DFT results

TaTe3 in P21/m, wavelength: 633, thickness: 10 | r²SCAN | CIELAB chroma C*ab 2 | planar-surface αs 53 % | visible light transmittance of a 10 nm thick film 33 % | energy width of the hyperbolic regime 0.24 eV
GaGeSe in P63mc | r2SCAN+rVV10 | net magnetic moment μ 0.00 μB/atom
BaCdAsF in P4/nmm | r2SCAN+rVV10 | volume 23.0 Å³/atom
ScSBr in Pmmn | r2SCAN with independent particles and HSE06's gap | high-frequency dielectric constant ε∞ in the independent-particle approximation 4.90 | Abbe coefficient 11.7 | spread in the absorption edge across light polarizations 0.40 eV | maximum theoretical power conversion efficiency (PCE) of a solar absorber layer 500 nm thick 1.8 % | α at λ = 589 nm 0.00 per μm
Ca3Pb in Pm-3m | r2SCAN+rVV10 | volume 31.5 Å³/atom
Ba2InO3F in I4mm | r2SCAN+rVV10 | volume 17.0 Å³/atom
Pd3Se8 in R-3 | r2SCAN, from the optical spectrum | Drude plasma energy ħω_p 2.87 eV
ordered Hf0.5Zr0.5O2 in P21/c | r²SCAN | heat of formation -3.76 eV per atom